r²SCAN predicts that LiNb7O12 in P21/c, monoclinic has a highest magnetic moment on any atom of 0.14 μ_B and a saturation magnetisation μ_0M_s of 0.00 T.
r2SCAN+rVV10 gives H in an interstitial position (H_i) in Rh2SnSb2 in P63/mmc, hexagonal a binding energy Eb of one inserted H atom of -0.40 eV, a change in cell volume induced by one extra hydrogen atom of 7.3 Å^3 and a change in total magnetization of the cell upon insertion of one H atom of 0.00 μ_B.
r2SCAN+rVV10 predicts that In2TiO5 in Pnma, orthorhombic has a ΔEf of -2.37 eV per atom.
r2SCAN+D4 predicts that CuRh2O3(OH) in P21/m, monoclinic has a calculated VBM–CBM gap of 1.26 eV.
r²SCAN gives InAs3O6 in P-1, triclinic a shear modulus of 9 GPa and an elastic modulus of 22 GPa.
a learned potential, on a structure that the potential relaxed and DFT didn't gives Hf13Mo3N16 in R3m, rhombohedral a MLIP-relaxed volume (no DFT relaxation) of 11.28 Å^3/atom, a MLIP formation energy (MLIP-relaxed structure, no DFT relaxation) of -1.595 eV per atom and a MLIP energy above competing phases (MLIP-relaxed structure, no DFT relaxation) of 60 meV per atom.
r2SCAN+U+rVV10 gives Co3TeO6 in R3 (remark: the magnetic order is undecided) a magnetic moment per atom of 0.00 Bohr magnetons per atom.
r2SCAN+rVV10 predicts that Y2Se3 in Pnma, orthorhombic has a ΔEf of -2.18 eV per atom.